First-principles data

Calculations on PtS(100) with a Cu₂SnTe₃(010) overlayer with r2SCAN+rVV10 yield a shortest distance across of 2.26 Å and an interface dipole of -0.87 eV.

With r2SCAN with HSE06 band edges, we obtain for the VP/4H-SiC(0001) metal-semiconductor junction (remark: this method failed its lab check) an electron barrier of 0.49 eV and a hole barrier of 2.65 eV.

With r2SCAN+rVV10, we obtain for Zr(0001) on Hf-ended HfB2(0001) (aluminium diboride structure) a work of separation of 4.07 J/m², a work of adhesion (at most twice the metal's surface energy) of 3.90 J/m², a contact angle of 0 degrees and a spacing of 2.75 Å.

Calculations on BaSe(100) deposited on RbN₃(112) with r2SCAN+rVV10 with HSE06 band edges yield a valence offset (film less substrate) of 1.49 eV and a conduction offset (film less substrate) of -1.40 eV.

With r2SCAN+rVV10, we obtain for Pd(111) on top of BaO-ended BaTiO₃(001) (cubic perovskite structure) a spacing of 2.86 Å.

Calculations on the HfZn₂/GaP(001) metal-semiconductor junction with r2SCAN yield an interface energy of 0.22 J/m².

Calculations on the Ge/Cd₀.₀₆₂₅Mg₀.₉₃₇₅S₀.₈₇₅Te₀.₁₂₅ heterojunction grown on Ge(110) with HSE06 + spin-orbit coupling yield a hole barrier from the first layer into the second of 2.254 eV, a theoretical first layer's gap of 0.716 eV and a theoretical second layer's gap of 3.296 eV.

With r2SCAN+rVV10 with HSE06 band edges, we obtain for cubic La₂O₃(110) deposited on InP(110) a valence offset (film less substrate) of -2.24 eV and a conduction offset (film less substrate) of 1.28 eV.